Computed values

With r2SCAN, we obtain for half-Heusler LuPdBi a shortest Lu–Pd bond length of 2.86 Å and a shortest Pd–Bi bond length of 2.86 Å.

Calculations on C4H8AgBF4S2 [P-1] with r2SCAN+rVV10 yield a shortest C–H bond length of 1.09 Å, a shortest B–F bond length of 1.38 Å, a shortest C–S bond length of 1.80 Å and a shortest Ag–S bond length of 2.42 Å.

Calculations on Mg5Pd [P-62m] with r2SCAN yield a shortest Mg–Mg bond length of 2.87 Å and a shortest Mg–Pd bond length of 2.93 Å.

With r2SCAN, we obtain for Sr2GaZrS5 [Cmc2_1] a shortest Ga–S bond length of 2.22 Å, a shortest Zr–S bond length of 2.48 Å and a shortest Sr–S bond length of 2.98 Å.

Calculations on LuAgOTe [P4/nmm] with r2SCAN yield a shortest Lu–O bond length of 2.23 Å, a shortest Ag–Ag bond length of 2.81 Å and a shortest Ag–Te bond length of 2.92 Å.

With r2SCAN, we obtain for W3TeO12 [P1] a shortest W–O bond length of 1.78 Å and a shortest Te–O bond length of 1.91 Å.

Calculations on Ta3TeI7 [P63mc] with r2SCAN+rVV10 yield a shortest Ta–Te bond length of 2.71 Å and a shortest Ta–I bond length of 2.74 Å.

With r2SCAN+rVV10, we obtain for K2LiHoCl6 [P2_1/c] a shortest Li–Cl bond length of 2.54 Å, a shortest Ho–Cl bond length of 2.60 Å and a shortest K–Cl bond length of 3.12 Å.

With r2SCAN+U, we obtain for Cu(BF4)F [C2/c] a shortest B–F bond length of 1.39 Å and a shortest Cu–F bond length of 1.85 Å.

Calculations on SrAgZnSi2 [I-4m2] with r2SCAN yield a shortest Si–Si bond length of 2.37 Å, a shortest Ag–Si bond length of 2.60 Å, a shortest Zn–Si bond length of 2.60 Å and a shortest Sr–Si bond length of 3.27 Å.

Calculations on C11H8Cl2N2OZn [C2/c] with r2SCAN+rVV10 yield a shortest H–C bond length of 1.08 Å, a shortest C–O bond length of 1.22 Å, a shortest N–C bond length of 1.34 Å, a shortest C–C bond length of 1.38 Å, a shortest N–Zn bond length of 2.04 Å and a shortest Zn–Cl bond length of 2.21 Å.

Calculations on Na10EuSn12 [I-43m] with r2SCAN yield a shortest Sn–Sn bond length of 2.90 Å, a shortest Na–Sn bond length of 3.22 Å and a shortest Eu–Sn bond length of 3.45 Å.

Calculations on Fr2U2S5 [Cmce] with r2SCAN+rVV10 yield a shortest U–S bond length of 2.70 Å and a shortest Fr–S bond length of 3.50 Å.

With r2SCAN, we obtain for Y3Ag3Zn8 [Immm] a shortest Zn–Zn bond length of 2.46 Å, a shortest Ag–Zn bond length of 2.61 Å and a shortest Y–Zn bond length of 3.04 Å.

With r2SCAN, we obtain for Ti2Ge3Si [Pmma] a shortest Ge–Ge bond length of 2.54 Å, a shortest Ge–Si bond length of 2.56 Å and a shortest Ti–Ge bond length of 2.64 Å.

Calculations on Li4Pa3NpSe8 [R-3m] with r2SCAN yield a shortest Li–Se bond length of 2.82 Å, a shortest Pa–Se bond length of 2.91 Å and a shortest Np–Se bond length of 2.93 Å.

Calculations on Zr2CuAl [P4/mmm] with r2SCAN yield a shortest Zr–Cu bond length of 2.83 Å and a shortest Zr–Al bond length of 2.97 Å.

Calculations on Mg2Co5InB2 [P4/mbm] with r2SCAN yield a shortest Co–B bond length of 2.01 Å, a shortest Mg–B bond length of 2.57 Å and a shortest Co–In bond length of 2.60 Å.

With r2SCAN+rVV10, we obtain for Ca3SbP [Cm] a shortest Ca–P bond length of 2.75 Å and a shortest Ca–Sb bond length of 3.04 Å.

With r2SCAN, we obtain for AcPaSi2O8 [I-4m2] a shortest Si–O bond length of 1.63 Å, a shortest Pa–O bond length of 2.34 Å and a shortest Ac–O bond length of 2.45 Å.

With r2SCAN, we obtain for Sr2CoPdAs4 [Amm2] a shortest Co–As bond length of 2.34 Å, a shortest Pd–As bond length of 2.51 Å and a shortest Sr–As bond length of 3.19 Å.

With r2SCAN+rVV10, we obtain for Ba3NbP4 [Pnma] a shortest Nb–P bond length of 2.33 Å, a shortest P–P bond length of 2.43 Å and a shortest Ba–P bond length of 3.14 Å.

Calculations on Ni8Ga2P [Immm] with r2SCAN yield a shortest Ni–P bond length of 2.13 Å, a shortest Ni–Ga bond length of 2.42 Å and a shortest Ni–Ni bond length of 2.45 Å.

With r2SCAN, we obtain for AgSnGeO5 [C2/c] a shortest Ge–O bond length of 1.74 Å, a shortest Sn–O bond length of 2.04 Å and a shortest Ag–O bond length of 2.12 Å.